Formula	Case	Functional	Remark	¹⁷O quadrupole coupling constant (C_Q) [MHz]	ηQ
a-InGaZnO₄ (cooling rate 270 K/ps)	O atom (bonded to 1 In and 2 Ga; 3.64 Å from the defect) at an O vacancy holding two H (charge +2; as one H on metal and a hydroxyl; the missing O was bonded to 3 Zn; nearest metals Zn at 1.8 Å, Zn at 2.2 Å, Zn at 2.5 Å, Zn at 3.2 Å and In at 3.7 Å)	DFT (r2SCAN)	such values missed their lab check; a learned potential made the glass	4.49	0.68